First-principles data

Task: estimate the DFT-LDA result for the cubic FeTa (110) surface (Pm-3m) (10.7 Å film).
Answer: magnetic moment 0.15 μB per atom

Task: estimate the BEEF-vdW result for the rhombohedral Fe2MnNi2 (0001) surface (R-3m) (4.0 Å film).
Answer: magnetic moment 2.32 μB per atom